MnPt2Al4 (R-3m), (10-11) surface, 10.8 Å thick film by r²SCAN => magnetic moment per atom 0.52 μB per atom